Simulation summary

DFT-r2SCAN run on cubic BiAgSrBa(110) [F4̄3m, No. 216], 5.7 Å thin film finished: electron affinity = 2.55 eV
PBEsol+DMFT run on orthorhombic NiCo₄ [Immm, No. 71] finished: largest lasting moment of a d shell in the paramagnet = 0.800 μB, largest instantaneous moment of a d shell = 1.619 μB, mass enhancement of the quasiparticles = 2.180
DFT-HSE06 run on trigonal CuYMgP₂(112̄0) [P3m1, No. 156], 4.0 Å thin film finished: mean distance to the nearest neighbour = 2.459 Å, distance between the film's outermost nuclei = 2.234 Å, shortest distance between two atoms = 2.340 Å
DFT-PBEsol run on Hf5Ta2C7 [C2/m], neutral C vacancy (site 1 of 4), 42-atom cell finished: density of states within about 0.4 eV of the Fermi level = 0.233 states/eV per atom
HISS+SOC run on Al₄Pt₄Ba, slab cut parallel to the (101) plane, approximately 8 Å thick, indexed in the ordered unit cell, with Ga on the outermost Al sites finished: density of states within about 0.2 eV of the Fermi level = 0.343 states/eV per atom
HSE12s run on orthorhombic SnRu₂La₅ [Fmmm, No. 69], point defect Zr(La) (4-fold site), 1 in every 20 substituted finished: density of states within about 0.4 eV of the Fermi level = 0.788 states/eV per atom
DFT-r2SCAN run on tetragonal AuSrBa₂ [P4/mmm, No. 123], point defect Cs(Ba), 1 in every 16 substituted finished: lattice constant a = 4.101 Å, lattice constant c = 10.95 Å, mean distance from the doped site to its 5 nearest neighbours = 3.760 Å, change in volume per atom = 1.029 %
DFT-PBEsol run on Pb4SSeTe2 [Cm], (010) surface, 4.4 Å film finished: electron affinity = 3.47 eV
DFT-r2SCAN run on orthorhombic Mo₂WSi₆(010) [Fmmm, No. 69], 7.8 Å thin film finished: density of states within about 0.2 eV of the Fermi level = 0.456 states/eV per atom
DFT-r2SCAN run on orthorhombic Mn₈WMoV₆ [Fmmm, No. 69] finished: density = 8.806 g/cm³, mean distance to the nearest neighbour = 2.475 Å, lattice constant a = 5.785 Å, lattice constant b = 8.183 Å, lattice constant c = 16.33 Å, mean distance from W to its 8 nearest neighbours = 2.521 Å
AM05 run on rhombohedral AlCr₃Hf₂ [R3̄m, No. 166] finished: density of states within about 0.4 eV of the Fermi level = 1.126 states/eV per atom
PBEsol+DMFT run on monoclinic VZrSe₄ [P2₁, No. 4], point defect Va(V)⁰, 24 atoms/cell finished: largest lasting moment of a d shell in the paramagnet = 1.010 μB, largest instantaneous moment of a d shell = 2.023 μB
DFT-r2SCAN run on Y3ScO6 [R-3], Ni substituting for Sc (site 1 of 2), 1 in 4 (remark: doubtful) finished: net spin moment of the cell = 3 μB, largest spin moment on one atom = 2.061 μB
OFR2 run on rhombohedral Sn₄Rh₃ [R3̄m, No. 166], point defect Co(Rh) (next to 2 Rh and 6 Sn), 1 in every 12 substituted finished: density of states within about 0.4 eV of the Fermi level = 0.519 states/eV per atom
r2SCAN+SOC run on orthorhombic Al₂GaRu₃(010) [Cmmm, No. 65], 12.6 Å thin film finished: work function = 4.81 eV
SCAN+rVV10 run on Hf4CuSi [P4/mcc], neutral O interstitial, 24-atom cell, from the pure elements (remark: doubtful: it includes the strain energy of another functional's geometry) finished: formation energy = -4.78 eV
DFT-PBEsol run on MgNi3 [P63/mmc], (0001) surface, 8.2 Å film finished: work function = 4.47 eV
DFT (LDA) run on triclinic In₇P₆Sb [P1, No. 1], point defect Te(P) (site 4 of 6), 1 in every 12 substituted finished: computed gap between filled and empty levels = 0.000 eV
DFT-r2SCAN run on trigonal Mg₅CaSe₆ [P31m, No. 157] finished: formation energy = -1.56 eV/atom
TASK run on TiS₂I₂, 2D form finished: electron affinity = 4.83 eV
DFT-r2SCAN run on ZrAu2 [I4/mmm] finished: volume = 18.7 Å³/atom
HISS run on monoclinic bismuth sulfobromide [P2₁/m, No. 11] finished: mean electron effective mass = 0.36 m_e
optB86b-vdW run on YbMn2Ge2 [I4/mmm], (100) surface, 7.8 Å film finished: work function = 4.21 eV
DFT (LDA) run on orthorhombic Pt₃Pd₃Fe₂ [Fmmm, No. 69] (remark: not the ground state) finished: elastic Debye temperature = 347.2 K